Calculated properties

Task: estimate the HSE06 on r2SCAN+rVV10 geometries result for an anatase-phase TiO2/GeO2 superlattice with (100) interfaces (2 and 1 cation planes in turn, stress-free) (remark: not checked against measurements).
Answer: energy relative to 0.667 anatase TiO2 + 0.333 rutile GeO2 101.0 meV per formula unit